Calculations on the reaction Al(C2H5)(Cp)* → Al(Cp)* + C2H5* on Al-terminated θ-CuAl2(001) with rev-vdW-DF2 (remark: this method missed its lab check; a bond is so stretched that an adsorbate may be little more than its pieces; the path may not begin at the reactant's pose) yield an activation energy from the adsorbed reactant of 0.37 eV.
Calculations on an inhibitor layer of 1,2-ethanedithiol (bound by ethanedithiol + OH* → C2H5S2* + H2O) on amorphous HfO<sub>2</sub> film surface with an areal OH density of 6.7/nm² (supercell area of 1.19 nm²) with rev-vdW-DF2//r2SCAN+rVV10 (remark: r2SCAN+rVV10 missed its lab check on layers' densities and losses; one patch of a glass that a learned potential made) yield a reaction energy per added molecule from 0 to 0.8 per nm² of -0.18 eV, a reaction energy per added molecule from 0.8 to 1.7 per nm² of -0.12 eV and a reaction energy per added molecule from 1.7 to 2.5 per nm² of -0.46 eV.
Calculations on Zn<sub>12</sub>Lu [No. 139] (geometry optimized at the r²SCAN level) with r2SCAN + SOC yield an average Fermi velocity of 11.2 ×10⁵ m/s.
With RPBE-D3//r2SCAN+rVV10, we obtain for MoO2Cl2 adsorbed on Si(100)-(2×1), with one Cl on each dimer atom (coverage 0.85 per nm², reacted: MoO2Cl3 (with Cl from the surface, on Si)) (remark: not checked against measurements; other products may be lower) a reactive chemisorption energy, gas-phase reference (negative = exothermic) of -0.05 eV.
Calculations on C in place of one Mo atom 4.6 Å below the Mo(100) surface (C relaxes off the site) with rev-vdW-DF2 yield a signed vertical distance of C above the clean slab's top atoms of -3.16 Å, a C offset from the lattice site of 1.44 Å, a nearest-neighbor C–Mo distance of 2.09 Å, a net Bader charge of C of -1.24 e and a max. host atom displacement of 0.44 Å.
With r2SCAN+rVV10, we obtain for a free-standing (100) film of 6 cation layers cut from body-centred tetragonal (P42/mnm) GaN (5.5 x 5.5 x 3.2 Å reference cell for hkl, uncovered surfaces) (remark: the same calculation in HSE06 missed its lab check; the k-mesh can miss a band edge) a depth of the bulk valence band maximum below the average of the two surface vacuum levels of 5.94 eV.
Calculations on H<sub>3</sub>O⁺-mediated Si–O bond hydrolysis in Si(OH)<sub>3</sub>–OSiH<sub>3</sub> (SiO<sub>2</sub> cluster model) in aqueous solution (2 additional explicit H₂O, etchant at 1 mol L⁻¹, associative reaction path) with B3LYP-D4/C-PCM (remark: this method missed its lab check; probably too high, as the hydronium must stay beside the bond) yield a ΔG at 25 °C from the lower to the upper of the two points defining the ωB97M-V barrier of 91.2 kJ/mol.
With rev-vdW-DF2, we obtain for the surface reaction IrCl(CO)<sub>2</sub>* → Ir(CO)<sub>2</sub>* + Cl* on the Si-terminated IrSi(011) surface (axes b < a < c) (remark: this method missed its lab check) an activation energy from the adsorbed reactant of 0.60 eV.
With PBEsol on HSE06 geometries, we obtain for the Si<sub>In</sub>–O<sub>i</sub> pair in cubic In<sub>2</sub>O<sub>3</sub> (charge 0, spin 1/2, on the In site with 6 O at a mean 2.19 Å, about C1 symmetry, nucleus: In with 7 O at 2.09 to 2.47 Å, 2.09 Å from the atom with the most spin) (remark: this charge is never the stable one) an e²Qq/h of ¹¹⁵In of 209 MHz and a Voronoi spin population of the atom of -0.004 electrons.
With r2SCAN meta-GGA, we obtain for an O atom (bonded to 1 In, 1 Ga and 2 Zn; 3.94 Å from the defect) at an O vacancy (charge 0; the missing O was bonded to 3 Ga; nearest metals Ga at 1.7 Å, Ga at 1.9 Å, Ga at 2.4 Å, Ga at 2.8 Å and Zn at 3.3 Å) in a-InGaZnO<sub>4</sub> (cooling rate 3 K/ps) (remark: not checked against measurements; a learned potential made the glass; with the core hole its sign may differ) a ΔE<sub>B</sub>(O 1s, initial state) with respect to the pristine-film O average of 0.39 eV and an O 1s binding energy shift without final-state effects, relative to the same atom in the absence of the defect of 0.14 eV.
Calculations on the etch step (*O)2SiCl2 + HCl(g) + H2O(g) → (*O)SiCl3 + *OH + H2O(g) (HCl breaking the Si-O back bond, with H2O as the proton's relay; once the site has reacted with 1 HCl) on amorphous SiO2 with 4.1 OH per nm² (at the Si that starts bonded to O at 1.60, O at 1.61, Cl at 2.02 and Cl at 2.04 Å, whose 1.61 Å bond breaks, 1.45 nm² cell) with transition-state theory on rev-vdW-DF2//r2SCAN+rVV10 (remark: r2SCAN+rVV10 missed its lab check on barriers; one patch of a glass that a learned potential made; one site of one small amorphous model; the products lie above the transition state; the surface is metastable, as it has a lower form) yield a log base 10 of the per-second reaction rate constant of the adsorbed species at 25 °C of -4.7, a log base 10 of the per-second reaction rate constant of the adsorbed species at 250 °C of 2.4 and a log base 10 of the per-second reaction rate constant of the adsorbed species at 600 °C of 6.0.
With ωB97M-V//r2SCAN+rVV10, we obtain for the reaction N-H* + SiMe2(NMe2)2 → N-SiMe2(NMe2)* + HNMe2 (SiMe2(NMe2)2 = bis(dimethylamino)dimethylsilane) on amorphous Si<sub>3</sub>N<sub>4</sub>, surface groups: 4.3 NH<sub>2</sub>/nm² + 4.3 NH/nm² (supercell area of 1.16 nm²) (remark: not checked against measurements; its edge-sharing tetrahedra may be unusually reactive; one patch of a glass that a learned potential made; the slab has a lower form) a ΔE, separated reactants → adsorbed products of -0.99 eV, an energy of the separated products relative to the separated reactants of -0.55 eV and an E<sub>des</sub> of the gaseous product of 0.45 eV.
Calculations on adsorbed CO<sub>2</sub> on the O-terminated TiN(111) surface, where O fully occupies the next N layer and every third O carries one H (molecular adsorption, coverage 1.08 nm⁻²) with rev-vdW-DF2 (remark: not checked against measurements; an idealized termination) yield an adsorption energy E<sub>ads</sub> (negative = exothermic) of -0.37 eV.
Calculations on Pt<sub>Hf</sub> in ZrHfO<sub>4</sub> [No. 7] (ordered alloy, lowest-energy configuration for each charge state) with DD-r2SCAN (remark: the supercell may bias an open shell's anisotropy; not checked against measurements) yield a ∂E^f/∂ε<sub>biax</sub>, (001) plane, tensile ε > 0, q = +1, E<sub>F</sub> = VBM of -41 meV/% and a strain coefficient of the formation energy for uniaxial stress along [100], tension positive, charge state q = +1, E<sub>F</sub> = VBM of -84 meV/%.
With optB88-vdW//rev-vdW-DF2, we obtain for adsorbed layer of Zn atoms on Cu(111) (A = 0.9 nm²) (remark: not checked against measurements; lies above a mixture of thinner and denser layers in rev-vdW-DF2) a mean adsorption energy per adsorbate at 4.4 per nm² (negative values mean binding) of -1.19 eV, a mean adsorption energy per adsorbate at 6.7 per nm² (negative values mean binding) of -1.21 eV, a mean adsorption energy per adsorbate at 8.9 per nm² (negative values mean binding) of -1.24 eV, a mean adsorption energy per adsorbate at 11.1 per nm² (negative values mean binding) of -1.27 eV, a mean adsorption energy per adsorbate at 13.3 per nm² (negative values mean binding) of -1.29 eV and a mean adsorption energy per adsorbate at 15.5 per nm² (negative values mean binding) of -1.32 eV.
Calculations on the reaction O-H* + Hf(NMe2)4 → O-Hf(NMe2)3* + HNMe2 (Hf(NMe2)4 = tetrakis(dimethylamido)hafnium) at a full inhibitor layer of butylphosphonic acid (bound by BuPO3H2 + OH* → PC4H10O3* + H2O; 5.4 per nm²) on amorphous Al2O3 with 7.2 OH per nm² (1.11 nm² cell, gas at 10 Pa) with transition-state theory on rev-vdW-DF2//r2SCAN+rVV10 (remark: not checked against measurements; from a constrained structure, not a true saddle; one patch of a glass that a learned potential made; the final products' energy is unknown; the reference layer relaxed to a lower form; the slab has a lower form; with estimated vibrations) yield a log10(net TOF / s⁻¹) at 150 °C, without competing reactions of -176.5, a log10(net TOF / s⁻¹) at 250 °C, without competing reactions of -143.8 and a log10(net TOF / s⁻¹) at 350 °C, without competing reactions of -121.5.